Simulation summary

Q: What does r2SCAN meta-GGA give for tetragonal InIrGe in #129?
A: The bandwidth of hyperbolic dispersion is 0.00 eV and the interband ε2 averaged over 800–2500 nm is 33.

Q: What does r2SCAN meta-GGA give for Ca2MgIn2 in C2/m?
A: The bandwidth of hyperbolic dispersion is 0.00 eV and the interband ε2 averaged over 800–2500 nm is 28.

Task: estimate the r2SCAN meta-GGA result for ScZr6Rh2 in C2/m.
Answer: bandwidth of hyperbolic dispersion 0.00 eV and interband ε2 averaged over 800–2500 nm 49

Task: estimate the r2SCAN meta-GGA result for orthorhombic Zn2NiHf in #63.
Answer: bandwidth of hyperbolic dispersion 0.00 eV and interband ε2 averaged over 800–2500 nm 39

Q: What does r2SCAN meta-GGA give for hexagonal In2Pd3Sr in #194?
A: The bandwidth of hyperbolic dispersion is 0.00 eV and the interband ε2 averaged over 800–2500 nm is 20.

Q: What does r2SCAN meta-GGA give for Ca2AuGa3 in Fmmm?
A: The bandwidth of hyperbolic dispersion is 0.00 eV and the interband ε2 averaged over 800–2500 nm is 21.

Q: What does r2SCAN meta-GGA give for tetragonal Ni5Mg2B2As in #127?
A: The bandwidth of hyperbolic dispersion is 0.00 eV and the interband ε2 averaged over 800–2500 nm is 44.

Q: What does r2SCAN meta-GGA give for rhombohedral Pt3Ba in #166?
A: The bandwidth of hyperbolic dispersion is 1.22 eV and the interband ε2 averaged over 800–2500 nm is 18.

Task: estimate the r2SCAN meta-GGA result for orthorhombic SnPd2Ca2 in #71.
Answer: bandwidth of hyperbolic dispersion 0.33 eV and interband ε2 averaged over 800–2500 nm 27

Q: What does r2SCAN meta-GGA give for CaMg2Au4Al in R-3m?
A: The bandwidth of hyperbolic dispersion is 0.00 eV and the interband ε2 averaged over 800–2500 nm is 44.

Task: estimate the r2SCAN meta-GGA result for tetragonal Pt7ScSr2P3 in #119.
Answer: bandwidth of hyperbolic dispersion 0.00 eV and interband ε2 averaged over 800–2500 nm 33

Task: estimate the r2SCAN meta-GGA result for orthorhombic Al3Cu in #62.
Answer: bandwidth of hyperbolic dispersion 0.00 eV and interband ε2 averaged over 800–2500 nm 79

Task: estimate the r2SCAN meta-GGA result for orthorhombic GaIr2Y6 in #71.
Answer: bandwidth of hyperbolic dispersion 0.00 eV and interband ε2 averaged over 800–2500 nm 36

Task: estimate the r2SCAN meta-GGA result for hexagonal Ga2CrSc6 in #189.
Answer: bandwidth of hyperbolic dispersion 0.00 eV and interband ε2 averaged over 800–2500 nm 27

Q: What does r2SCAN meta-GGA give for rhombohedral Al4PdIrNi2 in #166?
A: The bandwidth of hyperbolic dispersion is 0.00 eV and the interband ε2 averaged over 800–2500 nm is 41.

Q: What does r2SCAN meta-GGA give for monoclinic InAg4Mg in #12?
A: The bandwidth of hyperbolic dispersion is 0.00 eV and the interband ε2 averaged over 800–2500 nm is 25.

Q: What does r2SCAN meta-GGA give for tetragonal In3Ag4 in #139?
A: The bandwidth of hyperbolic dispersion is 0.00 eV and the interband ε2 averaged over 800–2500 nm is 52.

Q: What does r2SCAN+rVV10 give for tetragonal ZnRhBa2N in #123?
A: The bandwidth of hyperbolic dispersion is 0.00 eV and the interband ε2 averaged over 800–2500 nm is 22.

Q: What does r2SCAN meta-GGA give for tetragonal GaZnAg2 in #123?
A: The bandwidth of hyperbolic dispersion is 0.00 eV and the interband ε2 averaged over 800–2500 nm is 37.

Q: What does r2SCAN+rVV10 give for rhombohedral Pt2Te2Se in #166?
A: The bandwidth of hyperbolic dispersion is 0.00 eV and the interband ε2 averaged over 800–2500 nm is 49.

Q: What does r2SCAN meta-GGA give for monoclinic Rh7V3 in #12?
A: The bandwidth of hyperbolic dispersion is 0.00 eV and the interband ε2 averaged over 800–2500 nm is 72.

Q: What does r2SCAN meta-GGA give for tetragonal Al2PtPdSc2Li2 in #115?
A: The bandwidth of hyperbolic dispersion is 0.00 eV and the interband ε2 averaged over 800–2500 nm is 4.9.

Task: estimate the r2SCAN meta-GGA result for tetragonal Ni6VMg in #123.
Answer: bandwidth of hyperbolic dispersion 0.00 eV and interband ε2 averaged over 800–2500 nm 60

Q: What does r2SCAN meta-GGA give for orthorhombic AlGa4La in #63?
A: The bandwidth of hyperbolic dispersion is 0.00 eV and the interband ε2 averaged over 800–2500 nm is 69.

Q: What does r2SCAN+rVV10 give for rhombohedral BiSnNi in #166?
A: The bandwidth of hyperbolic dispersion is 0.00 eV and the interband ε2 averaged over 800–2500 nm is 37.

Q: What does r2SCAN meta-GGA give for tetragonal Ga4AgCa5 in #123?
A: The bandwidth of hyperbolic dispersion is 0.00 eV and the interband ε2 averaged over 800–2500 nm is 22.

Task: estimate the r2SCAN meta-GGA result for Ca3ScIn12 in P4/mmm.
Answer: bandwidth of hyperbolic dispersion 0.00 eV and interband ε2 averaged over 800–2500 nm 59

Q: What does r2SCAN meta-GGA give for tetragonal TiZr2HfN in #123?
A: The bandwidth of hyperbolic dispersion is 0.00 eV and the interband ε2 averaged over 800–2500 nm is 40.

Task: estimate the r2SCAN+rVV10 result for rhombohedral Pt2Ba4I in #166.
Answer: bandwidth of hyperbolic dispersion 0.26 eV and interband ε2 averaged over 800–2500 nm 15

Q: What does r2SCAN meta-GGA give for orthorhombic Ga6Cu6Y in #71?
A: The bandwidth of hyperbolic dispersion is 0.00 eV and the interband ε2 averaged over 800–2500 nm is 37.

Task: estimate the r2SCAN meta-GGA result for orthorhombic In2Ag5Ca in #71.
Answer: bandwidth of hyperbolic dispersion 0.00 eV and interband ε2 averaged over 800–2500 nm 36

Task: estimate the r2SCAN meta-GGA result for tetragonal GaHfAu2 in #139.
Answer: bandwidth of hyperbolic dispersion 0.00 eV and interband ε2 averaged over 800–2500 nm 35